With r2SCAN+rVV10, we obtain for the reaction O-H* + Ru(EtCp)2 → O-Ru(EtCp)* + EtCpH (Ru(EtCp)2 = bis(ethylcyclopentadienyl)ruthenium) at a full inhibitor layer of dichlorodimethylsilane (bound by SiMe2Cl2 + H* → SiC2H6Cl* + HCl; 2.8 per nm²), less one molecule per cell, on amorphous SiO₂ film surface with an areal OH density of 4.1/nm² (1.45 nm² cell) (remark: one patch of a glass that a learned potential made; the slab has a lower form) a dTS(H–C), reacting atoms of 1.15 angstrom, a dTS(Ru–O), reacting atoms of 2.79 angstrom, a dTS(O–H), reacting atoms of 1.67 angstrom, a shortest of 5 reacting Ru–C distances in the TS geometry of 2.19 angstrom and a d(Ru–C)_TS, longest of 5 reacting pairs of 2.44 angstrom.